According to PBEsol, Au_{Ni} in VNi [P4/nmm] (on 1 of 16 sublattice sites) has an electronic density of states near the Fermi level (within about 0.4 eV) of 0.972 states/eV per atom.

At the rVV10 level, MnVSe3 [Pm] shows an electronic density of states near the Fermi level (within about 0.4 eV) of 0.659 states/eV per atom and a largest local spin magnetic moment μ_spin of 3.038 Bohr magnetons.

At the r2SCAN level, Mo_{Fe} (next to 4 Fe and 4 Si) in gupeiite (Fe₃Si) (Mo doping level: 16.7%) shows an electronic density of states near the Fermi level (within about 0.4 eV) of 0.690 states/eV per atom, a spin polarization P close to the Fermi level of -20.65 %, a net μ_spin per cell of 10.73 Bohr magnetons and a largest local spin magnetic moment μ_spin of 2.484 Bohr magnetons.

According to PBEsol, In_{Sn} in K₂TiSnO₆ [P4mm] (on 1 of 4 sublattice sites) has an electronic density of states near the Fermi level (within about 0.4 eV) of 0.646 states/eV per atom, a spin polarization P close to the Fermi level of -53.02 %, a net μ_spin per cell of 8.831 Bohr magnetons and a largest local spin magnetic moment μ_spin of 0.545 Bohr magnetons.

According to rMS-RPBEl, neutral Ga_{Al} (8-fold site) in Au₃GaAl₂ [P2₁/m] (24-atom supercell) has an electronic density of states near the Fermi level (within about 0.4 eV) of 0.263 states/eV per atom.

According to PBEsol, Nb₂MoSi₂ [P4/mbm] has an electronic density of states near the Fermi level (within about 0.4 eV) of 0.625 states/eV per atom, a polycrystalline shear modulus in the Voigt-Reuss-Hill approximation of 128.4 GPa, a VRH Young's modulus of 322.2 GPa, a C11 of 392.5 GPa, a C12 of 146.0 GPa and a C13 of 149.0 GPa.

Measurements on Fe3O4 (Fd-3m) find an ordered moment of 3.7 μB (powder, for Fe, 298 K, B (octahedral) site, room temperature uncertain). According to r2SCAN+rVV10, Fe₃O₄ [Amm2] has an electronic density of states near the Fermi level (within about 0.4 eV) of 0.297 states/eV per atom and a largest local spin magnetic moment μ_spin of 3.804 Bohr magnetons.

At the PBEsol level, Cr_{W} (site 1 of 2) in NbW₂MoS₈ [P1] (on 1 of 6 sublattice sites) shows an electronic density of states near the Fermi level (within about 0.4 eV) of 0.302 states/eV per atom.